First-principles data

Within LAK ΔSCF on r²SCAN geometries, the metal atom (of those within 4 Å) whose 1s level changes most at an O vacancy (charge +2) in amorphous In-Ga-Zn oxide (In:Ga:Zn = 2:1:2) (remark: not checked against measurements; a learned potential made the glass; without the cell's charged background, about 0.2 eV higher per unit of positive charge; some sites include a lasting rearrangement of the glass) is found to have an In 3d BE shift vs. the defect-free film's In mean (average of the 6 sites with 4 O as bonded neighbors) of 0.68 eV, an In 3d BE shift vs. the defect-free film's In mean (average of the 6 sites with 5 O as bonded neighbors) of 0.44 eV, an In 3d BE shift vs. the defect-free film's In mean (average of the 3 sites with 6 O as bonded neighbors) of 0.54 eV, a Zn 2p binding energy minus its mean value in the defect-free film (averaged over 12 Zn sites) of 0.29 eV, a lowest Zn 2p chemical shift from the mean zinc binding energy in the defect-free film (12 sites where the atom is zinc) of -1.02 eV and a Zn 2p core-level shift (CLS) from the mean Zn 2p BE of the defect-free film, maximum across the 12 sites that are Zn of 1.19 eV. Within transition-state theory on RPBE//r²SCAN+rVV10, the etch step (*Ge)(*GeH)2Ge• + CH3Cl(g) → (*Ge)(*GeH)2GeCl + CH3(g) (the dangling bond taking Cl from CH3Cl) on Ge(110), with one H on each top Ge atom (1.36 nm² cell) (remark: r2SCAN+rVV10 missed its lab check on barriers; semilocal DFT tends to lower or remove radicals' barriers) is found to have a log10 reaction rate (s⁻¹ per free site, from gas, 1 Torr, 25 °C) of -7.6, a log10 reaction rate (s⁻¹ per free site, from gas, 1 Torr, 250 °C) of -2.7 and a log10 reaction rate (s⁻¹ per free site, from gas, 1 Torr, 600 °C) of 0.1. Within r2SCAN, Pd substituting for Si in Ni2Si (dinickel silicide) (space group Pnma) is found to have a QTAIM atomic charge q(Pd) of -0.38 e, a Pd site moment, m(Pd) of 0 Bohr magnetons, an Ω_rel of 5.4 Å^3, a minimum Pd-Ni distance of 2.44 Å and a minimum Pd-Si distance of 2.83 Å. GaEt3 adsorbed on α-cristobalite SiO2(101) with 4.9 F per nm² (molecularly adsorbed at 0.61 per nm²) was studied in RPBE-D3//r²SCAN+rVV10 (remark: not checked against measurements), where its adsorption energy, defined as E(adsorbate/surface) − E(surface) − E(free adsorbate) equals -0.50 eV. S on O's site next to a vacancy of Ga in β-Ga2O3 (space group C2/m) (on the Ga site with 4 O neighbours at a mean 1.84 Å and the O site with 3 Ga neighbours at a mean 1.87 Å, net spin 1 μB at charge +2 and 0 μB at charge +1, in a metastable form at charge +1) was studied in HSE06 (remark: it has rearranged away from the named sites; one charge is never the lowest (negative U); the same atoms are lower as another defect), where its offset ΔQ of the potential energy curve minima for charge states +2 and +1 equals 4.39 amu^½ Å and its max. atomic displacement, +2/+1 equals 0.34 Å. A pair made of S substituting for N and O substituting for N in BN (boron nitride) (space group F-43m) (charge +1, spin 1/2, about Cs symmetry, nucleus: B with 3 N at 1.53 to 1.54 Å and 1 S at 1.79 Å, 2.95 Å from the atom with the most spin, mean of 2 alike) was studied in HSE06 (remark: this charge is never the stable one), where its C_Q(¹¹B) equals 0.90 MHz, its asymmetry of the EFG tensor equals 0.11, its Voronoi spin population of the atom equals 0.019 electrons, its site-projected net spin of s character (PAW sphere) equals 0.002 electrons and its atomic p spin population ρ_p (PAW sphere) equals 0.010 electrons. A Zn atom (with a share of the trapped electrons; neighbours O at 1.95, 2.04 and 2.06 Å; nearest metal Zn at 2.46 Å; 1.81 Å from the defect) at an O vacancy (charge 0; the missing O was bonded to 4 Zn; nearest metals Zn at 1.7 Å, Zn at 1.7 Å, Zn at 1.8 Å, Zn at 2.4 Å and Zn at 3.2 Å) in amorphous In-Zn oxide (In:Zn = 1:5) was studied in LAK ΔSCF on r²SCAN geometries (remark: not checked against measurements; a learned potential made the glass), where its ΔBE(Zn 2p) relative to the Zn mean in the defect-free film equals 0.30 eV. gaseous IrCp(py) (name: (cyclopentadienyl)(pyridine)iridium) was studied in binary-encounter-Bethe (BEB) theory on G0W0 levels//ωB97X-D3(BJ) (remark: not checked against measurements), where its electron-impact TICS at 8 eV equals 0.124 Å², its electron-impact TICS at 10 eV equals 1.46 Å², its electron-impact TICS at 12 eV equals 3.71 Å², its electron-impact TICS at 15 eV equals 7.64 Å², its electron-impact TICS at 20 eV equals 14.7 Å² and its electron-impact TICS at 30 eV equals 24.7 Å². Within RPBE//r²SCAN+rVV10, the reaction AlMe2* → AlMe* + Me* (further dissociation; following AlMe3 → AlMe2* + Me*; the grafted Al is bonded to three O of the surface) on clean α-Al2O3(0001) surface (1.37 nm² simulation cell) (remark: not checked against measurements; other bonds change too) is found to have a reaction energy (negative = exothermic) of -0.59 eV. the decomposition of TaCl* to Ta* and Cl* on the (10-12) surface of TaSi2, Si-terminated and precovered with 5.2 Cl per nm² (periodic surface cell of 1.53 square nanometres) was studied in RPBE//rev-vdW-DF2 (remark: the barrier may be too high, as the path starts above the reactants' lowest state; the saddle has no imaginary mode on a rigid slab; the surface itself rearranges; the layer rearranges into a higher form than its reference, and a lower one may exist; the barrier may be too low, as DFT didn't follow the whole path), where its ΔΔE_TS (covered − clean, each vs. gas phase) equals 2.44 eV. A pair made of Li substituting for Al and Ge substituting for Al in w-aluminum nitride (charge +1, spin 1, about C1 symmetry, nucleus: Ge with 4 N at 1.82 to 1.89 Å, part of the defect, 5.01 Å from the atom with the most spin) was studied in r²SCAN on HSE06 geometries (remark: the ground state is unsure), where its ⁷³Ge NQCC (eQV_zz/h) equals 22.5 MHz and its Voronoi spin population of the atom equals 0.000 electrons. The etch step (*C)2(*CF)CF + HF(g) → (*C)2CF2 + *CHF (HF breaking the C-C dimer bond) on C(100)-(2×1):F diamond with one F per dimer C (lateral cell size: 1.01 nm²) was studied in r²SCAN+rVV10, where its dipole change Δμ per cell along the outward surface normal (TS minus starting surface) equals -0.25 e Å and its dipole change Δμ per cell along the outward surface normal (adsorbed-product state minus starting surface) equals -0.01 e Å. Within r²SCAN+rVV10//rev-vdW-DF2, I atom on hexafluoroacetylacetonate-precovered Ru(0001), 1.3 hfac per nm² (1.59 nm² cell, hfac: hexafluoroacetylacetonate) (remark: the same calculation in rev-vdW-DF2 missed its lab check on clean surfaces) is found to have an energy of adsorption (negative = exothermic) of -3.93 eV. Within r2SCAN, an In atom (bonded to 6 O at 2.12 to 2.30 Å) in amorphous In-Ga oxide (In:Ga = 1:5) (defect-free, quenched sample 8) (remark: such values missed their lab check, which had only other elements; a learned potential made the glass; the sign means little, as η is near 1) is found to have a ¹¹⁵In C_Q of 191 MHz and an asymmetry η_Q of the quadrupole coupling tensor of 0.92. polar orthorhombic (Pca21) ZrO2 with Tm on 6.25% of the cation sites and compensating vacancies on 1.56% of the O sites (stress-free, one Zr30Tm2O63 SQS, monodomain, 1 = long axis, 3 = polarization direction with fluorite as the nonpolar reference) was studied in HSE06 (remark: not checked against measurements), where its d33 equals -1.3 pm/V, its d31 equals -3.2 pm/V, its d32 equals -2.7 pm/V, its d15 equals -3.4 pm/V, its d24 equals 7.6 pm/V and its effective thin-film piezoelectric constant d33,f, clamped in plane, along c equals -3.02 pm/V. Within PBE0-D3(BJ) on r²SCAN+rVV10 geometries, one Ne atom in amorphous ZnSnO3 network (deepest energy well in a single cell, centered 2.44 Å from the closest atom of the undisturbed matrix, with a closest contact of 2.53 Å between Ne and O) (remark: not checked against measurements; a learned potential made the glass; the energy may include a settling of the glass) is found to have a dissolution energy (referenced to the free gas, negative if favorable) of 0.48 eV. Within r²SCAN+rVV10, the band of the symmetric Si-H stretch of SiH3 bonded to Ge (one mode per cell) at the reacting site after the step SiH4(g) → SiH3* + H* (at the two atoms of one dimer (bare Ge and bare Ge)) on otherwise H-terminated Si(001)-2×1 (slab model with a cell area of 2.4 nm²) (remark: not checked against measurements; the product may have lower forms) is found to have an absolute IR intensity A per cell (E-field perpendicular to the surface) of 28 km/mol. Within r²SCAN+rVV10, a surface O atom (bonded to 2 Zr, and to Br of the adsorbate; 0.1 Å above the adsorbate-free surface's top heavy atom) beside reacted Br2 (split into Br (on Zr) and Br (on O and Zr)) on bare monoclinic ZrO2(-111) (coverage 0.75 per nm²) (remark: other products may be lower) is found to have a length of the O–Zr bond of 2.26 Å and an oxygen–bromine bond distance to the adsorbate of 1.85 Å. An O atom (in C2H3O2; bonded to C, and to La of the surface; accepting an H bond from O; one of 2 alike) of reacted acetic acid (split into C2H3O2 (on La) and H (on O)) on hydroxylated hexagonal La2O3(0001), with 10.0 OH per nm² (coverage 0.83 per nm²) was studied in r²SCAN on r²SCAN+rVV10 geometries (remark: one of several forms of this termination; the surface is metastable, as it has a lower form; other products may be lower), where its Bader charge on O in the ground state equals -1.29 e. An O atom (bonded to 2 In, 1 Ga and 1 Zn; 3.57 Å from the defect) at an O vacancy with one H 3.2 Å away (charge -1; as H on metal; the missing O was bonded to 3 In and 1 Ga; the metals nearest to the vacant site are Zn at 1.4 Å, In at 1.8 Å, In at 2.3 Å, Ga at 3.0 Å and Ga at 3.5 Å) in underdense amorphous InGaZnO4 of density 5.53 g/cm³ was studied in r2SCAN (remark: not checked against measurements; a learned potential made the glass; metals trap two of the electrons, and in HSE06 such forms are almost never as stable as charge +1; includes a lasting rearrangement of the glass; without the cell's charged background, about 0.2 eV higher per unit of positive charge; with the core hole its sign may differ), where its initial-state O 1s binding energy relative to the average for oxygen in the defect-free film equals 0.29 eV and its initial-state contribution to the O 1s binding energy shift, referenced to the same atom with no defect present equals -0.04 eV. Within r²SCAN-D4//ωB97X-D3(BJ), the reactant complex of the gas-phase reaction Ru(C2H5)Cp(CO)2 + SiF(OH)(OSiH3)2 → Ru(OSiF(OSiH3)2)Cp(CO)2 + C2H6 (singlet; second reactant: a molecular model of a silanol beside a fluoride; surface modeled: silica) (remark: not checked against measurements) is found to have an enthalpy at 298 K with respect to the infinitely separated reactants of -25.3 kJ/mol. A hydroxyl's H at an O vacancy holding two H (charge +2) in amorphous InGaO_x (In/Ga = 3/1) was studied in r2SCAN (remark: such values missed their lab check, which had only other elements; a learned potential made the glass; some sites include a lasting rearrangement of the glass), where its mean magnitude of the ²H quadrupolar coupling constant C_Q over 8 sites equals 0.229 MHz, its ²H quadrupole coupling e²qQ/h (C_Q), smallest magnitude among 8 sites equals 0.153 MHz, its ²H nuclear quadrupole coupling constant C_Q (absolute value, maximum over 8 sites) equals 0.289 MHz, its 1σ scatter of absolute ²H C_Q values over 8 sites equals 0.048 MHz, its average absolute value of C_Q(²H) across the 4 O–H sites whose O has 2 In and 1 Ga bonded neighbors equals 0.243 MHz and its ²H NQCC magnitude abs(C_Q), averaged over the 3 sites where its O is bonded to 3 In equals 0.214 MHz. Within rev-vdW-DF2, the band of the N-H stretch of weakly hydrogen-bonded NH bonded to two Si (one mode per cell) at the reacting site after the step O-H* + SiMe3(NMe2) → O-SiMe3* + HNMe2 on (0001)-oriented β-Si3N4 with 6.0 OH and 6.0 NH surface species per nm² (slab model with a cell area of 1.5 nm²) (remark: such values missed their lab check in r2SCAN+rVV10; the product may have lower forms) is found to have a vibrational frequency in the harmonic approximation of 3431 cm⁻¹. An O atom (of a hydroxyl; neighbours Ga at 1.85 Å (which has 4 O), In at 2.35 Å (6 O), In at 2.49 Å (6 O); H at 1.013 Å; 1.01 Å from the defect) at interstitial H (charge +1; as a hydroxyl; nearest metals Ga at 2.4 Å, In at 2.8 Å, Ga at 2.8 Å, In at 3.0 Å and Ga at 3.1 Å) in amorphous InGaO_x (In/Ga = 1/2) was studied in LAK with a full core hole on r²SCAN geometries (remark: such values missed their lab check; a learned potential made the glass), where its O K-edge XAS onset shift vs. the same atom in the defect-free structure equals 2.07 eV and its centre-of-gravity shift of the O K-edge absorption spectrum with respect to the same atom in the defect-free cell equals 1.13 eV.